orthorhombic nickel cyanamide (NiCN2) (Cmcm) was studied in BLYP, where its largest local magnetic moment (spin contribution) equals 1.116 μ_B.
Ce6IrO12 (R-3) was studied in PBEsol (remark: doubtful), where its largest local magnetic moment (spin contribution) equals 0.459 μ_B.
Within r²SCAN, orthorhombic Ca3Fe2O5 (Immm) (remark: doubtful: two programs disagree under PBEsol) is found to have a largest local magnetic moment (spin contribution) of 3.192 μ_B.
Within LDA, monoclinic MgMn3SeSTe2 (Pm) (remark: not the ground state) is found to have a largest local magnetic moment (spin contribution) of 4.766 μ_B.